DFT results

r2SCAN on r2SCAN+rVV10 geometries run on clean (-111) face of ZrO2 in the monoclinic phase, intact adsorbed SiH2Cl2, surface coverage 0.75 nm⁻² (remark: at best metastable, as a reacted form is lower) finished: adsorbate-induced VL shift vs. the surface before adsorption = 0.55 eV
r2SCAN on r2SCAN+rVV10 geometries run on fluorinated monoclinic HfO2(001), with 7.6 bridging F per nm², adsorbed atomic O, coverage 0.95 per nm² (remark: one of several forms of this termination; the surface is metastable, as it has a lower form) finished: adsorbate-induced VL shift vs. the surface before adsorption = 0.02 eV